Relaxed structures from a DFT study of these cases:
- a 2-atom Fe cluster on bare wurtzite ZnO(10-10)
- a single Fe adatom on bare wurtzite ZnO(10-10)
- a 3-atom Fe cluster on bare wurtzite ZnO(10-10)
- a 4-atom Fe cluster on bare wurtzite ZnO(10-10)
- a 5-atom Fe cluster on bare wurtzite ZnO(10-10)
- a 6-atom Fe cluster on bare wurtzite ZnO(10-10)

They can include metastable forms and reference structures, such as a clean host or a free molecule. Learned potentials proposed many of the starting structures, and made any amorphous part.

A slab (Fe5O64Zn64, net moment 16 μB), relaxed in PBEsol with the first 64 atoms held:
133
Lattice="12.9027 0 0 0 10.3924 0 0 0 27.8" pbc="T T F"
O 1.607 1.972 2
O 4.833 1.972 2
O 8.059 1.972 2
O 11.284 1.972 2
O 1.607 7.168 2
O 4.833 7.168 2
O 8.059 7.168 2
O 11.284 7.168 2
Zn 1.607 0.163 2.344
Zn 4.833 0.163 2.344
Zn 8.059 0.163 2.344
Zn 11.284 0.163 2.344
Zn 1.607 5.359 2.344
Zn 4.833 5.359 2.344
Zn 8.059 5.359 2.344
Zn 11.284 5.359 2.344
Zn 3.22 2.578 2.815
Zn 6.446 2.578 2.815
Zn 9.671 2.578 2.815
Zn 12.897 2.578 2.815
Zn 3.22 7.774 2.815
Zn 6.446 7.774 2.815
Zn 9.671 7.774 2.815
Zn 12.897 7.774 2.815
O 3.22 4.541 2.964
O 6.446 4.541 2.964
O 9.671 4.541 2.964
O 12.897 4.541 2.964
O 3.22 9.737 2.964
O 6.446 9.737 2.964
O 9.671 9.737 2.964
O 12.897 9.737 2.964
O 3.22 1.941 4.765
O 6.446 1.941 4.765
O 9.671 1.941 4.765
O 12.897 1.941 4.765
O 3.22 7.137 4.765
O 6.446 7.137 4.765
O 9.671 7.137 4.765
O 12.897 7.137 4.765
Zn 3.22 5.179 4.878
Zn 6.446 5.179 4.878
Zn 9.671 5.179 4.878
Zn 12.897 5.179 4.878
Zn 3.22 10.376 4.878
Zn 6.446 10.376 4.878
Zn 9.671 10.376 4.878
Zn 12.897 10.376 4.878
Zn 1.607 2.556 5.675
Zn 4.833 2.556 5.675
Zn 8.059 2.556 5.675
Zn 11.284 2.556 5.675
Zn 1.607 7.752 5.675
Zn 4.833 7.752 5.675
Zn 8.059 7.752 5.675
Zn 11.284 7.752 5.675
O 1.607 4.53 5.758
O 4.833 4.53 5.758
O 8.059 4.53 5.758
O 11.284 4.53 5.758
O 1.607 9.726 5.758
O 4.833 9.726 5.758
O 8.059 9.726 5.758
O 11.284 9.726 5.758
O 1.605 1.93 7.575
O 11.286 1.93 7.575
O 4.82 1.953 7.578
O 8.071 1.953 7.578
Zn 1.6 5.166 7.638
Zn 4.823 5.173 7.618
Zn 8.068 5.173 7.618
Zn 11.291 5.166 7.638
O 1.628 7.142 7.597
O 4.827 7.136 7.557
O 8.065 7.136 7.557
O 11.263 7.142 7.597
Zn 1.591 10.34 7.639
Zn 11.3 10.34 7.639
Zn 4.804 10.371 7.61
Zn 8.087 10.371 7.611
Zn 6.445 2.565 8.436
Zn 6.446 7.827 8.407
Zn 3.203 2.588 8.457
Zn 9.688 2.588 8.457
Zn 12.897 2.579 8.461
Zn 3.256 7.775 8.512
Zn 9.636 7.775 8.513
Zn 12.897 7.77 8.467
O 6.446 9.793 8.521
O 6.446 4.53 8.569
O 12.897 4.545 8.593
O 3.231 4.553 8.595
O 9.661 4.554 8.595
O 3.222 9.745 8.576
O 9.669 9.745 8.577
O 12.897 9.735 8.602
O 6.446 7.23 10.25
O 3.208 1.933 10.398
O 6.445 1.928 10.388
O 9.683 1.933 10.398
O 12.897 1.925 10.395
Zn 6.445 5.281 10.355
O 12.897 7.14 10.41
O 3.294 7.182 10.447
O 9.598 7.182 10.449
Zn 6.445 10.333 10.386
Zn 3.147 5.229 10.469
Zn 9.745 5.229 10.469
Zn 12.897 5.176 10.54
Zn 3.143 10.35 10.463
Zn 9.748 10.35 10.463
Zn 12.897 10.347 10.554
Zn 4.824 2.69 11.016
Zn 8.066 2.69 11.015
Zn 1.59 2.776 10.998
Zn 11.302 2.775 10.998
Zn 1.626 7.945 11.012
Zn 11.266 7.946 11.013
O 4.808 9.767 11.342
O 8.083 9.769 11.343
O 4.81 4.544 11.392
O 8.081 4.543 11.392
O 1.615 4.58 11.394
O 11.276 4.579 11.394
Zn 4.926 7.71 11.449
O 1.609 9.756 11.411
O 11.282 9.757 11.411
Zn 7.966 7.71 11.45
Fe 5.386 5.627 12.813
Fe 7.507 5.626 12.814
Fe 5.373 9.607 13.089
Fe 7.518 9.607 13.091
Fe 6.446 7.585 13.677

A slab (Fe5O64Zn64, net moment 16 μB), relaxed in rev-vdW-DF2 with the first 64 atoms held:
133
Lattice="12.9027 0 0 0 10.3924 0 0 0 27.8" pbc="T T F"
O 1.607 1.972 2
O 4.833 1.972 2
O 8.059 1.972 2
O 11.284 1.972 2
O 1.607 7.168 2
O 4.833 7.168 2
O 8.059 7.168 2
O 11.284 7.168 2
Zn 1.607 0.163 2.344
Zn 4.833 0.163 2.344
Zn 8.059 0.163 2.344
Zn 11.284 0.163 2.344
Zn 1.607 5.359 2.344
Zn 4.833 5.359 2.344
Zn 8.059 5.359 2.344
Zn 11.284 5.359 2.344
Zn 3.22 2.578 2.815
Zn 6.446 2.578 2.815
Zn 9.671 2.578 2.815
Zn 12.897 2.578 2.815
Zn 3.22 7.774 2.815
Zn 6.446 7.774 2.815
Zn 9.671 7.774 2.815
Zn 12.897 7.774 2.815
O 3.22 4.541 2.964
O 6.446 4.541 2.964
O 9.671 4.541 2.964
O 12.897 4.541 2.964
O 3.22 9.737 2.964
O 6.446 9.737 2.964
O 9.671 9.737 2.964
O 12.897 9.737 2.964
O 3.22 1.941 4.765
O 6.446 1.941 4.765
O 9.671 1.941 4.765
O 12.897 1.941 4.765
O 3.22 7.137 4.765
O 6.446 7.137 4.765
O 9.671 7.137 4.765
O 12.897 7.137 4.765
Zn 3.22 5.179 4.878
Zn 6.446 5.179 4.878
Zn 9.671 5.179 4.878
Zn 12.897 5.179 4.878
Zn 3.22 10.376 4.878
Zn 6.446 10.376 4.878
Zn 9.671 10.376 4.878
Zn 12.897 10.376 4.878
Zn 1.607 2.556 5.675
Zn 4.833 2.556 5.675
Zn 8.059 2.556 5.675
Zn 11.284 2.556 5.675
Zn 1.607 7.752 5.675
Zn 4.833 7.752 5.675
Zn 8.059 7.752 5.675
Zn 11.284 7.752 5.675
O 1.607 4.53 5.758
O 4.833 4.53 5.758
O 8.059 4.53 5.758
O 11.284 4.53 5.758
O 1.607 9.726 5.758
O 4.833 9.726 5.758
O 8.059 9.726 5.758
O 11.284 9.726 5.758
O 1.604 1.932 7.598
O 11.287 1.932 7.598
O 4.819 1.952 7.597
O 8.072 1.952 7.597
Zn 4.819 5.162 7.641
Zn 8.072 5.162 7.641
O 1.626 7.143 7.618
O 4.827 7.136 7.579
O 8.065 7.136 7.58
O 11.265 7.143 7.618
Zn 4.801 10.36 7.633
Zn 8.091 10.36 7.634
Zn 1.597 5.156 7.665
Zn 11.294 5.156 7.665
Zn 1.59 10.332 7.666
Zn 11.301 10.332 7.666
Zn 3.206 2.571 8.522
Zn 6.446 2.551 8.494
Zn 9.686 2.572 8.522
Zn 12.897 2.564 8.528
Zn 6.446 7.797 8.48
Zn 12.897 7.758 8.532
O 6.446 4.529 8.612
Zn 3.253 7.76 8.57
Zn 9.638 7.76 8.57
O 3.222 9.744 8.635
O 9.669 9.744 8.636
O 6.446 9.779 8.562
O 12.897 4.544 8.656
O 3.23 4.551 8.652
O 9.661 4.551 8.651
O 12.897 9.737 8.665
O 6.445 7.215 10.348
Zn 6.446 5.253 10.42
Zn 6.445 10.317 10.434
O 3.214 1.931 10.476
O 6.445 1.925 10.453
O 9.678 1.931 10.476
O 12.897 1.925 10.478
Zn 3.159 5.206 10.546
Zn 9.734 5.206 10.546
O 12.897 7.136 10.489
O 3.294 7.174 10.519
O 9.597 7.174 10.52
Zn 3.152 10.334 10.543
Zn 9.739 10.334 10.543
Zn 12.897 5.16 10.625
Zn 12.897 10.335 10.64
Zn 1.595 2.747 11.159
Zn 4.831 2.656 11.182
Zn 8.06 2.655 11.181
Zn 11.297 2.746 11.159
Zn 1.628 7.917 11.167
Zn 11.264 7.917 11.167
O 4.834 4.543 11.505
O 8.059 4.54 11.505
O 1.623 4.576 11.51
O 11.268 4.575 11.51
O 1.615 9.75 11.526
O 4.827 9.771 11.454
O 8.064 9.772 11.456
O 11.276 9.751 11.527
Zn 4.915 7.705 11.567
Zn 7.976 7.705 11.567
Fe 5.369 5.609 12.982
Fe 7.525 5.611 12.981
Fe 5.36 9.639 13.239
Fe 7.535 9.637 13.242
Fe 6.446 7.596 13.833

A slab (Fe5O64Zn64, net moment 14 μB), relaxed in PBEsol with the first 64 atoms held:
133
Lattice="12.9027 0 0 0 10.3924 0 0 0 27.8" pbc="T T F"
O 1.607 1.972 2
O 4.833 1.972 2
O 8.059 1.972 2
O 11.284 1.972 2
O 1.607 7.168 2
O 4.833 7.168 2
O 8.059 7.168 2
O 11.284 7.168 2
Zn 1.607 0.163 2.344
Zn 4.833 0.163 2.344
Zn 8.059 0.163 2.344
Zn 11.284 0.163 2.344
Zn 1.607 5.359 2.344
Zn 4.833 5.359 2.344
Zn 8.059 5.359 2.344
Zn 11.284 5.359 2.344
Zn 3.22 2.578 2.815
Zn 6.446 2.578 2.815
Zn 9.671 2.578 2.815
Zn 12.897 2.578 2.815
Zn 3.22 7.774 2.815
Zn 6.446 7.774 2.815
Zn 9.671 7.774 2.815
Zn 12.897 7.774 2.815
O 3.22 4.541 2.964
O 6.446 4.541 2.964
O 9.671 4.541 2.964
O 12.897 4.541 2.964
O 3.22 9.737 2.964
O 6.446 9.737 2.964
O 9.671 9.737 2.964
O 12.897 9.737 2.964
O 3.22 1.941 4.765
O 6.446 1.941 4.765
O 9.671 1.941 4.765
O 12.897 1.941 4.765
O 3.22 7.137 4.765
O 6.446 7.137 4.765
O 9.671 7.137 4.765
O 12.897 7.137 4.765
Zn 3.22 5.179 4.878
Zn 6.446 5.179 4.878
Zn 9.671 5.179 4.878
Zn 12.897 5.179 4.878
Zn 3.22 10.376 4.878
Zn 6.446 10.376 4.878
Zn 9.671 10.376 4.878
Zn 12.897 10.376 4.878
Zn 1.607 2.556 5.675
Zn 4.833 2.556 5.675
Zn 8.059 2.556 5.675
Zn 11.284 2.556 5.675
Zn 1.607 7.752 5.675
Zn 4.833 7.752 5.675
Zn 8.059 7.752 5.675
Zn 11.284 7.752 5.675
O 1.607 4.53 5.758
O 4.833 4.53 5.758
O 8.059 4.53 5.758
O 11.284 4.53 5.758
O 1.607 9.726 5.758
O 4.833 9.726 5.758
O 8.059 9.726 5.758
O 11.284 9.726 5.758
O 8.038 7.121 7.534
O 11.316 7.115 7.531
O 1.599 1.925 7.587
O 4.84 1.931 7.587
O 11.279 1.946 7.585
O 8.059 1.952 7.585
Zn 1.609 5.133 7.647
Zn 4.835 5.137 7.647
Zn 8.062 5.149 7.631
Zn 11.289 5.143 7.63
O 1.628 7.109 7.554
O 4.823 7.113 7.556
Zn 8.039 10.379 7.625
Zn 11.293 10.373 7.628
Zn 1.607 10.339 7.654
Zn 4.822 10.344 7.651
Zn 9.68 7.887 8.242
Zn 0.018 7.803 8.387
Zn 6.432 7.81 8.387
Zn 9.669 2.517 8.51
Zn 12.892 2.542 8.494
Zn 3.218 2.575 8.463
Zn 6.447 2.559 8.491
Zn 3.224 7.747 8.467
O 3.222 4.537 8.604
O 6.469 4.527 8.605
O 9.676 4.489 8.594
O 12.879 4.511 8.605
O 3.216 9.716 8.599
O 6.461 9.769 8.625
O 9.662 9.826 8.621
O 12.87 9.758 8.626
O 9.692 7.162 10.036
O 0.099 7.115 10.262
O 6.393 7.145 10.27
O 3.222 1.918 10.393
Zn 9.691 5.241 10.38
O 3.237 7.114 10.406
O 12.828 1.925 10.466
O 6.511 1.96 10.463
O 9.662 1.972 10.522
Zn 0.102 5.171 10.477
Zn 6.362 5.203 10.476
Zn 3.209 10.351 10.542
Zn 9.658 10.362 10.54
Zn 3.225 5.147 10.562
Zn 12.846 10.331 10.568
Zn 6.451 10.373 10.553
Zn 8.086 7.742 10.925
Zn 1.601 2.708 11.013
Zn 4.83 2.735 11.011
Zn 11.322 7.655 10.959
Zn 1.643 7.987 10.984
Zn 4.836 7.991 10.984
Zn 11.279 2.839 11.094
Zn 8.06 2.873 11.097
O 1.614 4.517 11.415
O 4.848 4.543 11.411
O 1.574 9.783 11.401
O 4.843 9.789 11.404
O 8.069 4.749 11.518
O 11.303 4.709 11.537
O 11.221 9.61 11.518
O 8.06 9.675 11.535
Fe 10.825 6.033 12.849
Fe 8.601 6.121 12.773
Fe 10.646 8.594 13.033
Fe 8.449 8.672 13.104
Fe 9.627 7.163 14.484

A slab (Fe5O64Zn64, net moment 14 μB), relaxed in rev-vdW-DF2 with the first 64 atoms held:
133
Lattice="12.9027 0 0 0 10.3924 0 0 0 27.8" pbc="T T F"
O 1.607 1.972 2
O 4.833 1.972 2
O 8.059 1.972 2
O 11.284 1.972 2
O 1.607 7.168 2
O 4.833 7.168 2
O 8.059 7.168 2
O 11.284 7.168 2
Zn 1.607 0.163 2.344
Zn 4.833 0.163 2.344
Zn 8.059 0.163 2.344
Zn 11.284 0.163 2.344
Zn 1.607 5.359 2.344
Zn 4.833 5.359 2.344
Zn 8.059 5.359 2.344
Zn 11.284 5.359 2.344
Zn 3.22 2.578 2.815
Zn 6.446 2.578 2.815
Zn 9.671 2.578 2.815
Zn 12.897 2.578 2.815
Zn 3.22 7.774 2.815
Zn 6.446 7.774 2.815
Zn 9.671 7.774 2.815
Zn 12.897 7.774 2.815
O 3.22 4.541 2.964
O 6.446 4.541 2.964
O 9.671 4.541 2.964
O 12.897 4.541 2.964
O 3.22 9.737 2.964
O 6.446 9.737 2.964
O 9.671 9.737 2.964
O 12.897 9.737 2.964
O 3.22 1.941 4.765
O 6.446 1.941 4.765
O 9.671 1.941 4.765
O 12.897 1.941 4.765
O 3.22 7.137 4.765
O 6.446 7.137 4.765
O 9.671 7.137 4.765
O 12.897 7.137 4.765
Zn 3.22 5.179 4.878
Zn 6.446 5.179 4.878
Zn 9.671 5.179 4.878
Zn 12.897 5.179 4.878
Zn 3.22 10.376 4.878
Zn 6.446 10.376 4.878
Zn 9.671 10.376 4.878
Zn 12.897 10.376 4.878
Zn 1.607 2.556 5.675
Zn 4.833 2.556 5.675
Zn 8.059 2.556 5.675
Zn 11.284 2.556 5.675
Zn 1.607 7.752 5.675
Zn 4.833 7.752 5.675
Zn 8.059 7.752 5.675
Zn 11.284 7.752 5.675
O 1.607 4.53 5.758
O 4.833 4.53 5.758
O 8.059 4.53 5.758
O 11.284 4.53 5.758
O 1.607 9.726 5.758
O 4.833 9.726 5.758
O 8.059 9.726 5.758
O 11.284 9.726 5.758
O 1.6 1.93 7.61
O 4.84 1.933 7.61
O 11.281 1.947 7.604
O 8.058 1.95 7.604
O 1.626 7.112 7.576
O 4.819 7.115 7.577
O 8.036 7.122 7.554
O 11.314 7.119 7.553
Zn 1.611 5.125 7.672
Zn 4.831 5.127 7.673
Zn 8.057 5.139 7.654
Zn 11.291 5.135 7.654
Zn 1.61 10.334 7.68
Zn 4.823 10.337 7.678
Zn 8.039 10.368 7.652
Zn 11.296 10.364 7.654
Zn 9.677 7.864 8.317
Zn 6.428 7.793 8.45
Zn 3.219 2.561 8.53
Zn 3.222 7.734 8.531
Zn 0.018 7.79 8.451
Zn 6.449 2.541 8.555
Zn 9.67 2.501 8.568
Zn 12.891 2.529 8.557
O 9.674 4.486 8.632
O 3.221 4.538 8.666
O 6.466 4.523 8.657
O 12.881 4.512 8.656
O 3.217 9.717 8.658
O 6.461 9.766 8.681
O 9.665 9.82 8.672
O 12.874 9.76 8.683
O 9.683 7.146 10.13
O 0.086 7.113 10.341
O 6.385 7.13 10.344
Zn 9.68 5.204 10.441
O 3.222 1.917 10.475
O 12.826 1.931 10.543
O 6.512 1.952 10.54
Zn 0.096 5.154 10.546
Zn 6.365 5.172 10.549
O 3.229 7.11 10.484
O 9.666 1.972 10.591
Zn 3.224 5.131 10.646
Zn 3.213 10.335 10.622
Zn 12.855 10.329 10.644
Zn 6.456 10.354 10.633
Zn 9.665 10.357 10.608
Zn 8.073 7.708 11.058
Zn 11.307 7.653 11.079
Zn 1.629 7.954 11.143
Zn 4.833 7.953 11.142
Zn 1.602 2.682 11.178
Zn 4.832 2.703 11.176
Zn 8.061 2.825 11.282
Zn 11.278 2.806 11.279
O 1.605 4.517 11.53
O 4.851 4.537 11.528
O 1.576 9.774 11.517
O 4.849 9.775 11.519
O 8.077 4.737 11.629
O 11.286 4.714 11.636
O 11.227 9.619 11.626
O 8.078 9.664 11.636
Fe 8.579 6.088 12.949
Fe 10.822 6.02 12.998
Fe 10.697 8.63 13.193
Fe 8.479 8.686 13.241
Fe 9.645 7.17 14.654

A slab (Fe6O64Zn64, net moment 19.9 μB), relaxed in r2SCAN+rVV10 with the first 64 atoms held:
134
Lattice="12.9027 0 0 0 10.3924 0 0 0 27.8" pbc="T T F"
O 1.607 1.972 2
O 4.833 1.972 2
O 8.059 1.972 2
O 11.284 1.972 2
O 1.607 7.168 2
O 4.833 7.168 2
O 8.059 7.168 2
O 11.284 7.168 2
Zn 1.607 0.163 2.344
Zn 4.833 0.163 2.344
Zn 8.059 0.163 2.344
Zn 11.284 0.163 2.344
Zn 1.607 5.359 2.344
Zn 4.833 5.359 2.344
Zn 8.059 5.359 2.344
Zn 11.284 5.359 2.344
Zn 3.22 2.578 2.815
Zn 6.446 2.578 2.815
Zn 9.671 2.578 2.815
Zn 12.897 2.578 2.815
Zn 3.22 7.774 2.815
Zn 6.446 7.774 2.815
Zn 9.671 7.774 2.815
Zn 12.897 7.774 2.815
O 3.22 4.541 2.964
O 6.446 4.541 2.964
O 9.671 4.541 2.964
O 12.897 4.541 2.964
O 3.22 9.737 2.964
O 6.446 9.737 2.964
O 9.671 9.737 2.964
O 12.897 9.737 2.964
O 3.22 1.941 4.765
O 6.446 1.941 4.765
O 9.671 1.941 4.765
O 12.897 1.941 4.765
O 3.22 7.137 4.765
O 6.446 7.137 4.765
O 9.671 7.137 4.765
O 12.897 7.137 4.765
Zn 3.22 5.179 4.878
Zn 6.446 5.179 4.878
Zn 9.671 5.179 4.878
Zn 12.897 5.179 4.878
Zn 3.22 10.376 4.878
Zn 6.446 10.376 4.878
Zn 9.671 10.376 4.878
Zn 12.897 10.376 4.878
Zn 1.607 2.556 5.675
Zn 4.833 2.556 5.675
Zn 8.059 2.556 5.675
Zn 11.284 2.556 5.675
Zn 1.607 7.752 5.675
Zn 4.833 7.752 5.675
Zn 8.059 7.752 5.675
Zn 11.284 7.752 5.675
O 1.607 4.53 5.758
O 4.833 4.53 5.758
O 8.059 4.53 5.758
O 11.284 4.53 5.758
O 1.607 9.726 5.758
O 4.833 9.726 5.758
O 8.059 9.726 5.758
O 11.284 9.726 5.758
O 4.832 1.937 7.549
O 1.618 1.94 7.56
O 8.055 1.94 7.577
O 11.309 1.948 7.592
Zn 8.073 5.147 7.637
Zn 11.268 5.144 7.636
Zn 1.583 5.17 7.608
Zn 4.856 5.172 7.609
O 1.594 7.144 7.571
O 4.841 7.146 7.571
O 8.061 7.128 7.571
O 11.279 7.126 7.57
Zn 1.6 10.372 7.612
Zn 4.846 10.369 7.616
Zn 8.056 10.358 7.642
Zn 11.272 10.366 7.633
Zn 3.229 2.61 8.448
Zn 3.217 7.765 8.423
Zn 6.457 7.777 8.448
Zn 12.881 7.779 8.446
Zn 0.038 2.58 8.499
Zn 6.423 2.585 8.464
Zn 9.674 2.57 8.467
O 3.219 4.579 8.507
Zn 9.67 7.777 8.454
O 9.67 4.536 8.59
O 12.899 4.549 8.56
O 6.442 4.555 8.563
O 0.003 9.743 8.569
O 3.22 9.728 8.556
O 6.429 9.739 8.593
O 9.669 9.742 8.585
Zn 3.215 0.081 10.346
O 3.266 2.031 10.307
Zn 12.832 0.034 10.432
O 9.676 1.949 10.404
O 0.081 1.987 10.42
O 6.415 1.971 10.352
Zn 3.219 5.128 10.366
O 3.218 7.123 10.36
O 6.442 7.134 10.386
O 9.668 7.125 10.38
O 12.882 7.126 10.38
Zn 6.481 0.024 10.48
Zn 6.486 5.15 10.46
Zn 9.669 5.149 10.536
Zn 12.842 5.144 10.45
Zn 9.66 10.377 10.529
Zn 8.035 2.735 11.03
Zn 11.318 2.732 11.012
Zn 1.599 7.849 11.024
Zn 4.828 7.902 10.993
Zn 8.066 7.952 10.997
Zn 11.267 7.96 10.995
O 1.6 4.567 11.327
O 4.821 4.605 11.341
O 1.595 9.716 11.331
Zn 4.841 2.531 11.414
O 8.046 4.559 11.375
O 11.29 4.553 11.374
O 4.804 9.749 11.399
O 8.037 9.763 11.365
O 11.297 9.774 11.354
Zn 1.7 2.51 11.481
Fe 1.921 0.396 12.856
Fe 4.234 0.408 12.928
Fe 2.067 4.494 13.146
Fe 4.344 4.384 13.17
Fe 3.022 2.373 13.845
Fe 5.237 2.307 13.909

A slab (Fe6O64Zn64, net moment 20 μB), relaxed in r2SCAN+rVV10 with the first 64 atoms held:
134
Lattice="12.9027 0 0 0 10.3924 0 0 0 27.8" pbc="T T F"
O 1.607 1.972 2
O 4.833 1.972 2
O 8.059 1.972 2
O 11.284 1.972 2
O 1.607 7.168 2
O 4.833 7.168 2
O 8.059 7.168 2
O 11.284 7.168 2
Zn 1.607 0.163 2.344
Zn 4.833 0.163 2.344
Zn 8.059 0.163 2.344
Zn 11.284 0.163 2.344
Zn 1.607 5.359 2.344
Zn 4.833 5.359 2.344
Zn 8.059 5.359 2.344
Zn 11.284 5.359 2.344
Zn 3.22 2.578 2.815
Zn 6.446 2.578 2.815
Zn 9.671 2.578 2.815
Zn 12.897 2.578 2.815
Zn 3.22 7.774 2.815
Zn 6.446 7.774 2.815
Zn 9.671 7.774 2.815
Zn 12.897 7.774 2.815
O 3.22 4.541 2.964
O 6.446 4.541 2.964
O 9.671 4.541 2.964
O 12.897 4.541 2.964
O 3.22 9.737 2.964
O 6.446 9.737 2.964
O 9.671 9.737 2.964
O 12.897 9.737 2.964
O 3.22 1.941 4.765
O 6.446 1.941 4.765
O 9.671 1.941 4.765
O 12.897 1.941 4.765
O 3.22 7.137 4.765
O 6.446 7.137 4.765
O 9.671 7.137 4.765
O 12.897 7.137 4.765
Zn 3.22 5.179 4.878
Zn 6.446 5.179 4.878
Zn 9.671 5.179 4.878
Zn 12.897 5.179 4.878
Zn 3.22 10.376 4.878
Zn 6.446 10.376 4.878
Zn 9.671 10.376 4.878
Zn 12.897 10.376 4.878
Zn 1.607 2.556 5.675
Zn 4.833 2.556 5.675
Zn 8.059 2.556 5.675
Zn 11.284 2.556 5.675
Zn 1.607 7.752 5.675
Zn 4.833 7.752 5.675
Zn 8.059 7.752 5.675
Zn 11.284 7.752 5.675
O 1.607 4.53 5.758
O 4.833 4.53 5.758
O 8.059 4.53 5.758
O 11.284 4.53 5.758
O 1.607 9.726 5.758
O 4.833 9.726 5.758
O 8.059 9.726 5.758
O 11.284 9.726 5.758
O 11.261 1.928 7.54
O 4.847 1.933 7.571
O 1.605 1.954 7.567
O 8.087 1.954 7.58
Zn 1.616 5.172 7.618
Zn 4.855 5.17 7.634
Zn 11.262 5.182 7.616
O 1.605 7.133 7.554
O 4.813 7.145 7.585
O 8.07 7.129 7.572
O 11.296 7.141 7.551
Zn 4.832 10.343 7.645
Zn 1.627 10.375 7.606
Zn 8.025 10.369 7.623
Zn 11.254 10.352 7.616
Zn 8.079 5.153 7.657
Zn 3.228 2.566 8.443
Zn 12.852 2.573 8.432
Zn 6.469 2.58 8.459
Zn 9.71 2.591 8.52
O 3.224 4.531 8.542
O 12.892 4.535 8.513
Zn 3.179 7.784 8.49
Zn 6.454 7.768 8.456
Zn 9.704 7.755 8.494
Zn 12.899 7.769 8.495
O 0.003 9.735 8.46
O 9.639 9.724 8.499
O 6.452 4.543 8.573
O 9.698 4.555 8.6
O 6.435 9.733 8.572
O 3.205 9.751 8.571
O 12.843 1.948 10.303
Zn 12.826 5.164 10.347
O 0.001 7.126 10.332
Zn 12.895 10.366 10.297
Zn 9.561 0.035 10.356
O 3.23 1.903 10.376
O 6.468 1.929 10.381
O 9.747 1.99 10.417
Zn 3.3 5.218 10.404
O 6.453 7.137 10.383
O 9.723 7.097 10.368
O 3.163 7.17 10.395
Zn 9.722 5.126 10.549
Zn 6.481 5.168 10.528
Zn 3.207 10.305 10.497
Zn 6.425 10.345 10.528
Zn 1.568 2.601 10.951
Zn 4.849 2.745 10.969
Zn 8.098 2.732 11.02
Zn 4.821 7.92 11.001
Zn 8.119 7.92 10.975
O 11.221 9.685 11.038
O 1.633 4.481 11.232
O 4.829 4.559 11.322
O 1.534 9.731 11.334
O 8.06 9.742 11.317
O 8.086 4.553 11.357
Zn 11.296 7.74 11.42
O 4.806 9.739 11.353
O 11.355 4.509 11.513
Zn 1.561 7.666 11.475
Zn 11.349 2.462 11.598
Fe 11.466 10.344 12.802
Fe 1.356 5.287 12.896
Fe 12.001 5.767 12.944
Fe 0.723 9.598 13.087
Fe 0.927 7.345 13.931
Fe 11.779 8.058 13.861

A slab (Fe6O64Zn64, net moment 20 μB), relaxed in r2SCAN+rVV10 with the first 64 atoms held:
134
Lattice="12.9027 0 0 0 10.3924 0 0 0 27.8" pbc="T T F"
O 1.607 1.972 2
O 4.833 1.972 2
O 8.059 1.972 2
O 11.284 1.972 2
O 1.607 7.168 2
O 4.833 7.168 2
O 8.059 7.168 2
O 11.284 7.168 2
Zn 1.607 0.163 2.344
Zn 4.833 0.163 2.344
Zn 8.059 0.163 2.344
Zn 11.284 0.163 2.344
Zn 1.607 5.359 2.344
Zn 4.833 5.359 2.344
Zn 8.059 5.359 2.344
Zn 11.284 5.359 2.344
Zn 3.22 2.578 2.815
Zn 6.446 2.578 2.815
Zn 9.671 2.578 2.815
Zn 12.897 2.578 2.815
Zn 3.22 7.774 2.815
Zn 6.446 7.774 2.815
Zn 9.671 7.774 2.815
Zn 12.897 7.774 2.815
O 3.22 4.541 2.964
O 6.446 4.541 2.964
O 9.671 4.541 2.964
O 12.897 4.541 2.964
O 3.22 9.737 2.964
O 6.446 9.737 2.964
O 9.671 9.737 2.964
O 12.897 9.737 2.964
O 3.22 1.941 4.765
O 6.446 1.941 4.765
O 9.671 1.941 4.765
O 12.897 1.941 4.765
O 3.22 7.137 4.765
O 6.446 7.137 4.765
O 9.671 7.137 4.765
O 12.897 7.137 4.765
Zn 3.22 5.179 4.878
Zn 6.446 5.179 4.878
Zn 9.671 5.179 4.878
Zn 12.897 5.179 4.878
Zn 3.22 10.376 4.878
Zn 6.446 10.376 4.878
Zn 9.671 10.376 4.878
Zn 12.897 10.376 4.878
Zn 1.607 2.556 5.675
Zn 4.833 2.556 5.675
Zn 8.059 2.556 5.675
Zn 11.284 2.556 5.675
Zn 1.607 7.752 5.675
Zn 4.833 7.752 5.675
Zn 8.059 7.752 5.675
Zn 11.284 7.752 5.675
O 1.607 4.53 5.758
O 4.833 4.53 5.758
O 8.059 4.53 5.758
O 11.284 4.53 5.758
O 1.607 9.726 5.758
O 4.833 9.726 5.758
O 8.059 9.726 5.758
O 11.284 9.726 5.758
O 4.833 1.937 7.548
O 1.621 1.941 7.56
O 8.058 1.94 7.574
O 11.31 1.948 7.59
Zn 8.074 5.148 7.638
Zn 11.267 5.144 7.636
Zn 1.582 5.171 7.608
Zn 4.855 5.173 7.61
O 1.593 7.146 7.571
O 4.84 7.147 7.571
O 8.06 7.128 7.57
O 11.276 7.126 7.569
Zn 1.6 10.372 7.613
Zn 4.843 10.369 7.618
Zn 8.055 10.359 7.642
Zn 11.27 10.366 7.633
Zn 3.232 2.614 8.448
Zn 3.216 7.768 8.423
Zn 6.457 7.778 8.448
Zn 12.879 7.779 8.445
Zn 0.039 2.583 8.495
Zn 6.424 2.588 8.457
Zn 9.676 2.571 8.466
O 3.218 4.582 8.507
Zn 9.669 7.778 8.455
O 9.67 4.537 8.592
O 6.442 4.558 8.564
O 12.898 4.551 8.561
O 0.001 9.742 8.567
O 3.218 9.73 8.561
O 6.428 9.739 8.592
O 9.668 9.742 8.586
O 3.278 2.036 10.308
O 6.429 1.972 10.343
Zn 12.826 0.037 10.429
Zn 3.208 0.087 10.354
O 0.081 1.988 10.412
O 9.681 1.952 10.402
Zn 3.217 5.129 10.369
O 3.218 7.125 10.361
O 6.441 7.139 10.385
O 9.667 7.127 10.381
O 12.878 7.124 10.378
Zn 6.479 0.026 10.48
Zn 12.844 5.142 10.453
Zn 6.484 5.155 10.462
Zn 9.671 5.152 10.541
Zn 9.657 10.38 10.532
Zn 8.043 2.743 11.025
Zn 11.323 2.735 11.013
Zn 1.597 7.853 11.009
Zn 4.827 7.908 10.992
Zn 8.066 7.955 11
Zn 11.266 7.962 10.996
O 1.6 4.562 11.331
O 4.82 4.61 11.341
O 1.585 9.716 11.331
Zn 4.863 2.538 11.41
O 8.045 4.566 11.377
O 11.291 4.555 11.378
O 4.801 9.755 11.399
O 8.035 9.766 11.367
O 11.294 9.775 11.356
Zn 1.707 2.507 11.472
Fe 1.906 0.399 12.854
Fe 4.216 0.421 12.92
Fe 4.329 4.378 13.169
Fe 2.057 4.475 13.154
Fe 5.218 2.313 13.903
Fe 3 2.364 13.879
